Simulation summary

According to r²SCAN, intermetallic YMgAg4 (C2/m) has an average partial charge on yttrium by Bader partitioning of 1.67 e, an average partial charge on magnesium by Bader partitioning of 1.55 e and an average partial charge on silver by Bader partitioning of -0.81 e.

At the r²SCAN level, the iridium gold boride Ir2AuB2 (I4/mmm) shows an average partial charge on iridium by Bader partitioning of -0.41 e, an average partial charge on gold by Bader partitioning of -0.27 e and an average partial charge on boron by Bader partitioning of 0.54 e.

At the r²SCAN level, intermetallic La2Pt9Ga (Cmmm) shows an average partial charge on lanthanum by Bader partitioning of 1.77 e, an average partial charge on platinum by Bader partitioning of -0.48 e and an average partial charge on gallium by Bader partitioning of 0.75 e.

At the r2SCAN+rVV10 level, C16H10CdCl2N10S2 (P-1) shows an average partial charge on cadmium by Bader partitioning of 1.28 e, an average partial charge on carbon by Bader partitioning of 0.55 e, an average partial charge on nitrogen by Bader partitioning of -1.13 e, an average partial charge on hydrogen by Bader partitioning of 0.13 e, an average partial charge on sulfur by Bader partitioning of 0.15 e and an average partial charge on chlorine by Bader partitioning of -0.22 e.

According to r²SCAN, the magnesium rhodium antimonide Mg2Rh3Sb (Cmmm) has an average partial charge on magnesium by Bader partitioning of 1.60 e, an average partial charge on rhodium by Bader partitioning of -1.21 e and an average partial charge on antimony by Bader partitioning of 0.44 e.

According to r2SCAN+rVV10, intermetallic LaSn2Bi2 (Cmcm) has an average partial charge on lanthanum by Bader partitioning of 1.41 e, an average partial charge on tin by Bader partitioning of -0.11 e and an average partial charge on bismuth by Bader partitioning of -0.59 e.

At the r2SCAN+rVV10 level, Ba4RhAsBr2 (P2/m) shows an average partial charge on barium by Bader partitioning of 1.28 e, an average partial charge on rhodium by Bader partitioning of -1.61 e, an average partial charge on arsenic by Bader partitioning of -1.81 e and an average partial charge on bromine by Bader partitioning of -0.85 e.

At the r²SCAN level, the sodium americium fluoride Na3AmF6 (P2_1/c) shows an average partial charge on sodium by Bader partitioning of 0.91 e, an average partial charge on americium by Bader partitioning of 2.25 e and an average partial charge on fluorine by Bader partitioning of -0.83 e.

At the r²SCAN level, silver hexathiohypodiphosphate (Ag2PS3) (P2_1/c) shows an average partial charge on silver by Bader partitioning of 0.46 e, an average partial charge on phosphorus by Bader partitioning of 1.24 e and an average partial charge on sulfur by Bader partitioning of -0.72 e.

According to r²SCAN, the sodium lutetium palladium oxide NaLuPdO3 (C2/m) has an average partial charge on sodium by Bader partitioning of 0.88 e, an average partial charge on lutetium by Bader partitioning of 2.19 e, an average partial charge on palladium by Bader partitioning of 0.76 e and an average partial charge on oxygen by Bader partitioning of -1.27 e.

At the r2SCAN+rVV10 level, TlLuGeTe3 (P2_1/m) shows an average partial charge on thallium by Bader partitioning of 0.51 e, an average partial charge on lutetium by Bader partitioning of 1.79 e, an average partial charge on germanium by Bader partitioning of 0.32 e and an average partial charge on tellurium by Bader partitioning of -0.88 e.

According to r²SCAN, Pb8Zn(BO3)6 (R-3) has an average partial charge on lead by Bader partitioning of 1.40 e, an average partial charge on zinc by Bader partitioning of 1.44 e, an average partial charge on boron by Bader partitioning of 2.40 e and an average partial charge on oxygen by Bader partitioning of -1.50 e.

According to r2SCAN+U, CaW2O2(PO4)2 (Fddd) has an average partial charge on calcium by Bader partitioning of 1.70 e, an average partial charge on tungsten by Bader partitioning of 2.52 e, an average partial charge on phosphorus by Bader partitioning of 3.88 e and an average partial charge on oxygen by Bader partitioning of -1.45 e.

At the r2SCAN+rVV10 level, Ba4PAt3 (Cmmm) shows an average partial charge on barium by Bader partitioning of 1.21 e, an average partial charge on phosphorus by Bader partitioning of -2.04 e and an average partial charge on astatine by Bader partitioning of -0.93 e.

According to r2SCAN+rVV10, C17H15BrF3NO3 (P2_1) has an average partial charge on carbon by Bader partitioning of 0.13 e, an average partial charge on hydrogen by Bader partitioning of 0.11 e, an average partial charge on oxygen by Bader partitioning of -0.71 e, an average partial charge on nitrogen by Bader partitioning of 0.43 e, an average partial charge on bromine by Bader partitioning of -0.08 e and an average partial charge on fluorine by Bader partitioning of -0.68 e.

According to r²SCAN, the vanadium germanide V5Ge3 (I4/mcm) has an average partial charge on vanadium by Bader partitioning of 0.75 e and an average partial charge on germanium by Bader partitioning of -1.25 e.